compound & case & method & remark & E_vac − E_VBM [eV] \\
\hline
CoO2 & 2D sheet, bilayer, parallel stacking, O over Co & LDA+U & - & 8.57 \\
Bi2S3 & 2D sheet, 2L, θ = 180°, S atop S & r²SCAN+D3(BJ) & - & 6.50 \\
SnBiSbS4 & 2D sheet, 2L, θ = 180°, S atop S & PBE0@PBE & doubtful & 6.23 \\
WS2 & sheet, two layers, turned 180°, S over W & DFT-LDA & - & 5.50 \\